At the rev-vdW-DF2 level, the band of the antisymmetric N-C stretch of CH3 bonded to N (mixed with the rock of CH3 bonded to N; the lower in wavenumber of 2 such; 3 modes per cell) at the reacting site after the step Hf(NMe2)4 → Hf(NMe2)3* + NMe2* on clean Ir(111) (lateral cell size 1.0 nm²) (remark: not checked against measurements; the product may have lower forms) shows an infrared intensity (per cell, field normal to the surface) of 0.2 km/mol.

According to PBEsol, the band of the O-H stretch of hydrogen-bonded OH bonded to Si (the higher in wavenumber of 2 such; one mode per cell) at the reacting site after the step Sn-O-H* + HfCl4 → Sn-O-HfCl3* + HCl (earlier: SnCl4 binds at O-H and loses Cl as HCl, then H2O replaces the grafted group's Cl with OH, releasing HCl (three times)) on alpha-cristobalite SiO2 (101) surface carrying 4.9 × 10¹⁴ single silanols/cm² (lateral cell size 1.6 nm²) (remark: not checked against measurements; the product may have lower forms) has an infrared intensity (per cell, field normal to the surface) of 250 km/mol.

At the r²SCAN+rVV10 level, the band of the bend of SiH bonded to Ge and two Si (2 modes per cell) at the reacting site before the step H* + H* → H2(g) (at two bonded surface atoms (Ge-H and Ge-H)) on H-covered Si(110) surface (lateral cell size 1.3 nm²) (remark: not checked against measurements) shows an infrared intensity (per cell, field normal to the surface) of 0.9 km/mol.

At the rev-vdW-DF2 level, the band of the rock of CH3 bonded to N (the highest in wavenumber of 3 such; 2 modes per cell) at the reacting site after the step N-H* + HfCp(NMe2)3 → N-Hf(C5H5)(NMe2)2* + HNMe2 on β-Si3N4(0001) with NH2 and NH coverages of 6.0 and 6.0 nm⁻² (lateral cell size 1.5 nm²) (remark: not checked against measurements; the product may have lower forms) shows an infrared intensity (per cell, field normal to the surface) of 3.4 km/mol.